DFT results

SrLaIr2Ge4 (Amm2) was studied in HSE06, where its calculated band-gap energy equals 0.00 eV.